Computed values

With HSE, we obtain for N on O's site in rhombohedral LaAlO3 (R-3c) (net spin 1 μB at charge +4 and 0 μB at charge +3) (remark: it has rearranged away from the named sites) a transition level above valence band (+4/+3) of 0.50 eV and a transition level below conduction band (+4/+3) of 4.97 eV.
With r²SCAN with HSE06 band edges + a hydrogenic model with r²SCAN's band mass, we obtain for a Li atom occupying an Al lattice site (Li(Al)) in ordered Ga0.875Al0.125As (#216) (ordered phase of the alloy) (remark: spin-orbit coupling matters here, and is left out) a transition level above valence band (0/-1) of 0.04 eV, a transition level below conduction band (0/-1) of 1.45 eV, a transition level above valence band (-1/-2) of 0.14 eV and a transition level below conduction band (-1/-2) of 1.34 eV.
With HSE, we obtain for Al on Si's site next to Si on C's site in 4H-SiC (P63mc) (in its lowest form at each charge) (remark: not checked against measurements) a transition level above valence band (+1/0) of 0.75 eV, a pressure coefficient of the transition level's height above the valence band (+1/0) of 13 meV/GPa and a pressure coefficient of the transition level's depth below the conduction band (+1/0) of -11 meV/GPa.
With r²SCAN with HSE06 band edges, we obtain for a Se atom occupying an O lattice site (Se(O)) in orthorhombic PbZrO3 (4f site with 2 Zr neighbours at a mean 2.05 Å) (remark: a charge may not be stable; a lower state may be missing; the host's gap is unsure; the carriers probably lie mostly on the host's atoms) a transition level above valence band (0/-2) of 3.64 eV, a transition level below conduction band (0/-2) of 0.22 eV, a transition level above valence band (-2/-4) of 3.64 eV and a transition level below conduction band (-2/-4) of 0.22 eV.
With HSE, we obtain for Pt at a substitutional site neighboring S at a substitutional site (Pt(Si)–S(Si)) in Si-I (net spin moment: 0 μB for charge +2, 1 μB for charge +1) a transition level above valence band (+2/+1) of 0.29 eV and a transition level below conduction band (+2/+1) of 0.85 eV.
With HSE06 on r²SCAN geometries, we obtain for an added Zr atom in a-HfO2 (averaged over the lowest-energy site in each cell) (remark: not checked against measurements; a learned potential made the glass; charge or spin leaves the guest in some cells; a charge between them is left out, as it didn't stay on the guest) a transition level above valence band (+3/+1) of 4.18 eV.
Calculations on Hf-site Sb in free-standing 1T-HfS2 single layer with dielectric-dependent range-separated hybrid r²SCAN (remark: such values missed their lab check) yield a transition level above valence band (+1/0) of 1.22 eV, a transition level below conduction band (+1/0) of 1.83 eV, a transition level relative to the vacuum level (+1/0) of -6.27 eV, a transition level above valence band (0/-1) of 1.45 eV, a transition level below conduction band (0/-1) of 1.60 eV and a transition level relative to the vacuum level (0/-1) of -6.04 eV.
With dielectric-dependent range-separated hybrid r²SCAN, we obtain for an adatom of B on free-standing monolayer 2H-MoSe2 (remark: the same atoms are lower as another defect; such values missed their lab check) a transition level above valence band (0/-1) of 2.03 eV, a transition level below conduction band (0/-1) of 0.41 eV and a transition level relative to the vacuum level (0/-1) of -3.96 eV.
Calculations on a Pt atom occupying a Ta lattice site (Pt(Ta)) in anosovite-type Ta3N5 (8f Wyckoff site, 6 N neighbours, mean distance 2.09 Å) with DD-RSH-CAM (remark: spin-orbit coupling matters here, and is left out; less sure for a partly filled d or f shell) yield a transition level above valence band (+3/-1) of 1.12 eV and a transition level below conduction band (+3/-1) of 1.19 eV.
Calculations on C on O's site in YAG (Y3Al5O12) (Ia-3d) with HSE (remark: an unsure finite-size correction; the host's gap may be too narrow) yield a transition level above valence band (+6/+4) of 1.60 eV and a transition level below conduction band (+6/+4) of 4.69 eV.
Calculations on a Ti atom occupying a Cd lattice site (Ti(Cd)) in cubic CdTe (charge-state-specific ground-state geometry) with HSE (remark: not checked against measurements) yield a transition level above valence band (+1/0) of 0.73 eV, a pressure coefficient of the transition level's height above the valence band (+1/0) of -6 meV/GPa and a pressure coefficient of the transition level's depth below the conduction band (+1/0) of 92 meV/GPa.
With HSE, we obtain for a C atom occupying an O lattice site (C(O)) in polar orthorhombic HfO2 (#29) (4-fold Hf-coordinated O site, mean distance 2.18 Å, total magnetic moment 0 μB for q = +6 and 1 μB for q = +5, metastable configuration for q = +5) (remark: it has rearranged away from the named sites; one charge is never the lowest (negative U); an unsure charge correction; a lower structure may be missing) a transition level above valence band (+6/+5) of 4.20 eV and a transition level below conduction band (+6/+5) of 1.89 eV.
Calculations on a Zn-on-Ga antisite defect neighboring a vacancy on the Ga sublattice (Zn(Ga)–V(Ga)) in InGaZnO4 (#10) (no cation disorder, net spin moment 3 μB in charge state +1 and 2 μB in charge state 0, charge state +1 being a metastable configuration) with DD-r²SCAN (remark: the same atoms are lower as another defect) yield a transition level above valence band (+1/0) of 1.05 eV and a transition level below conduction band (+1/0) of 3.04 eV.
Calculations on an In-on-P antisite defect (In(P)) in zinc-blende InP (net spin moment: 2 μB for charge +2, 3 μB for charge +1) with DD-r²SCAN (remark: the spin is unsure) yield a transition level above valence band (+2/+1) of 0.18 eV and a transition level below conduction band (+2/+1) of 1.30 eV.
With HSE06 on r²SCAN geometries, we obtain for an added Co atom in a-TiSi2O6 (averaged over the lowest-energy site in each cell) (remark: not checked against measurements; a learned potential made the glass; charge or spin leaves the guest in some cells) a transition level above valence band (+2/+1) of 3.34 eV.
Calculations on Co adatom on freestanding monolayer 1T-SnS2 with r²SCAN+rVV10 + spin-orbit coupling (remark: at one charge the adatom has sunk in, nearly as a split interstitial; such values missed their lab check) yield a transition level above valence band (+2/+1) of -0.50 eV, a transition level below conduction band (+2/+1) of 2.46 eV and a transition level relative to the vacuum level (+2/+1) of -7.61 eV.
With r²SCAN with HSE06 band edges, we obtain for interstitial As (As(i)) in ordered ZnSe0.25S0.75 (#215) (ordered phase of the alloy) (remark: a lower state may be missing; the guest may have taken a host atom's site; an unsure finite-size correction; the host's gap may be too narrow) a transition level above valence band (+3/+1) of 0.58 eV and a transition level below conduction band (+3/+1) of 2.46 eV.
Calculations on an added Ti atom in a-HfAl2O5 (averaged over the lowest-energy site in each cell) with HSE06 on r²SCAN geometries (remark: not checked against measurements; a learned potential made the glass) yield a transition level above valence band (+4/+3) of 3.18 eV.
Calculations on a Sb atom occupying a Si lattice site neighboring a vacancy on the Si sublattice (Sb(Si)–V(Si)) in zinc-blende Si0.5Ge0.5 (#216) (chemically ordered alloy, total spin moment of 0 μ_B in the +1 charge state and 1 μ_B in the 0 charge state) with HSE (remark: the same atoms are lower as another defect; the spin is unsure) yield a transition level above valence band (+1/0) of 0.25 eV and a transition level below conduction band (+1/0) of 0.84 eV.
With DD-RSH-CAM, we obtain for Ag on Y's site in rhombohedral YOF (R-3m) (remark: less sure for a partly filled d or f shell; the carriers may be the host's own; a charge may not be stable; the host's gap may be too wide) a transition level above valence band (+2/0) of 2.49 eV and a transition level below conduction band (+2/0) of 6.03 eV.
With r²SCAN, we obtain for an added Ni atom in a-Nb2O5 (averaged over the lowest-energy site in each cell) (remark: not checked against measurements; a learned potential made the glass; charge or spin leaves the guest in some cells) a transition level above valence band (+2/+1) of 2.83 eV.
With HISS, we obtain for a vacancy on the O sublattice (V(O)) in rutile SnO2 (net spin moment: 1 μB for charge +1, 0 μB for charge 0) (remark: this method missed its lab check) a transition level above valence band (+1/0) of 3.26 eV and a transition level below conduction band (+1/0) of 0.79 eV.
With HISS, we obtain for interstitial C (C(i)) in monoclinic ZrO2 (#14) (total spin moment of 0 μB in the +4 charge state and 1 μB in the +3 charge state, with a metastable structure in the +3 charge state) (remark: one charge is never the lowest (negative U); this method missed its lab check) a transition level above valence band (+4/+3) of 3.66 eV and a transition level below conduction band (+4/+3) of 2.48 eV.
Calculations on a C atom occupying a B lattice site neighboring an O atom occupying a N lattice site (C(B)–O(N)) in c-BN (charge-state-specific ground-state geometry) with DD-r²SCAN (remark: not checked against measurements) yield a transition level above valence band (0/-1) of 5.97 eV, a pressure coefficient of the transition level's height above the valence band (0/-1) of 28 meV/GPa and a pressure coefficient of the transition level's depth below the conduction band (0/-1) of -24 meV/GPa.
Calculations on a Si atom occupying a Sb lattice site (Si(Sb)) in BiSbTe3 (#10) (ordered phase of the alloy) with HSE (remark: an unsure finite-size correction; spin-orbit coupling matters here, and is left out; this method missed its lab check) yield a transition level above valence band (+1/-1) of 0.18 eV and a transition level below conduction band (+1/-1) of 0.45 eV.
With HSE, we obtain for interstitial C (C(i)) in ordered In0.25Al0.75P (#215) (ordered phase of the alloy) (remark: a lower state may be missing; the host's gap may be too narrow; this method missed its lab check) a transition level above valence band (+1/0) of 1.35 eV, a transition level below conduction band (+1/0) of 1.05 eV, a transition level above valence band (0/-1) of 1.74 eV and a transition level below conduction band (0/-1) of 0.66 eV.
With r²SCAN with HSE06 band edges, we obtain for an As atom occupying an O lattice site (As(O)) in Aurivillius-phase SrBi2Ta2O9 (#36) (substitutional site 8b, coordination number 1 with Ta ligands, mean bond length at the site 1.89 Å) (remark: an unsure finite-size correction; the host's gap is unsure; this method missed its lab check) a transition level above valence band (+7/+5) of 2.57 eV and a transition level below conduction band (+7/+5) of 1.20 eV.
With r²SCAN with HSE06 band edges, we obtain for a Sc atom occupying a Nb lattice site (Sc(Nb)) in rhombohedral LiNbO3 (#161) (remark: less sure for a partly filled d or f shell; the carriers may be the host's own; a charge may not be stable; the host's gap is unsure) a transition level above valence band (+4/+2) of 0.83 eV and a transition level below conduction band (+4/+2) of 4.20 eV.
With DD-r²SCAN, we obtain for C on O's site next to interstitial Cu in alpha-Al2O3 (R-3c) (in its lowest form at each charge) (remark: not checked against measurements) a transition level above valence band (0/-1) of 6.27 eV, a pressure coefficient of the transition level's height above the valence band (0/-1) of 14 meV/GPa and a pressure coefficient of the transition level's depth below the conduction band (0/-1) of 36 meV/GPa.
With r²SCAN, we obtain for B on Si's site next to Hf on Si's site in alpha-quartz SiO2 (P3221) (in its lowest form at each charge) (remark: not checked against measurements) a transition level above valence band (0/-1) of 1.31 eV, a pressure coefficient of the transition level's height above the valence band (0/-1) of 11 meV/GPa and a pressure coefficient of the transition level's depth below the conduction band (0/-1) of 82 meV/GPa.
With r²SCAN, we obtain for a C atom occupying an O lattice site (C(O)) in hexagonal La2O3 (#164) (net spin moment: 1 μB for charge -1, 0 μB for charge -2) (remark: this method missed its lab check) a transition level above valence band (-1/-2) of 2.95 eV and a transition level below conduction band (-1/-2) of 1.28 eV.
Calculations on F on O's site next to Ti on Mg's site in MgO (Fm-3m) (in its lowest form at each charge) with DD-r²SCAN (remark: the pair may not be bound; not checked against measurements) yield a transition level above valence band (+2/+1) of 5.19 eV, a pressure coefficient of the transition level's height above the valence band (+2/+1) of -2 meV/GPa and a pressure coefficient of the transition level's depth below the conduction band (+2/+1) of 67 meV/GPa.